Computed values

formula & case & theory & remark & segregation energy relative to the most stable bulk Mo site (negative = bound) [eV] \\
\hline
interstitial C at a high-Σ asymmetric grain boundary in bcc Mo (Σ75, (3 -4 0)/(2 -11 10), 52.2°) & MLFF-screened site, rank 2 out of 140 counting from the most stable, areal solute concentration 0.67 atoms/nm² & RPBE & not checked against measurements & -1.99 \\